[r2SCAN meta-GGA] Al₆CuRu₅ (P3̄m1): E_f = -0.69 eV/atom
[r2SCAN meta-GGA] Sr₃GeO₅ (I4cm): E_f = -2.77 eV/atom
[r2SCAN meta-GGA] ZnSr₂AsN (P2₁/m): E_f = -1.00 eV/atom
[r2SCAN meta-GGA] NiThY₂ (Pnma): E_f = -0.20 eV/atom
[HSE06+D3] yellow-phase rubidium lead iodide: E_f = -1.11 eV/atom
[r2SCAN+rVV10] AlHg₂CuTe₄ (I4̄): E_f = -0.28 eV/atom
[r2SCAN meta-GGA] La2Mg2Al15 (R-3m): E_f = -0.20 eV/atom
[r2SCAN+D4] HgP₂ (P3̄m1): E_f = 0.04 eV/atom
[r2SCAN meta-GGA] Cr₂SiO₅ (I4₁/amd): E_f = -2.65 eV/atom
[HSE06+D3] γ-gallium selenide (R3m): E_f = -0.67 eV/atom [experiment: GaSe (phase not stated): formation enthalpy = -38 kcal/mol (298 K)]
[r2SCAN meta-GGA] Sc₂CaSe₄ (Fd3̄m): E_f = -1.98 eV/atom
[r2SCAN meta-GGA] Y₂Pb₂O₇ (Fd3̄m): E_f = -2.31 eV/atom
[r2SCAN+rVV10] BiRhNa (Pnma): E_f = -0.24 eV/atom
[B3LYP] BeMgGe₂As₄ (I4̄): E_f = -0.29 eV/atom
[r2SCAN meta-GGA] Hf₄InN₃ (P6̄m2): E_f = -1.47 eV/atom
[r2SCAN meta-GGA] AgHgTeF (Pmma): E_f = -0.68 eV/atom